Calculated properties

Task: estimate the r2SCAN result for Ca5Ag (C2/m).
Answer: net moment 0.0 μB/atom

Q: What does r2SCAN+rVV10 give for Rb₈Br₃Cl₄ (C2/m, No. 12)?
A: The net moment is 0.0 μB/atom.

Q: What does r2SCAN give for CuRb₆F₁₂ (R3̄, No. 148)?
A: The net moment is 0.1 μB/atom.

Task: estimate the r2SCAN result for Ru₂Sr₃O₉ (P1̄, No. 2).
Answer: net moment 0.1 μB/atom